rev-vdW-DF2 gives the (001) face of tetragonal CaPd₄P₂ (#136) (slab thickness = 7.4 Å) (remark: doubtful: it includes the strain energy of another functional's geometry) a surface energy of 1.50 J/m².